Compound	Space group	Functional	Bulk modulus B_0 [GPa]
MgHgSe2	P3m1	PET-OMat-S (machine-learned potential)	43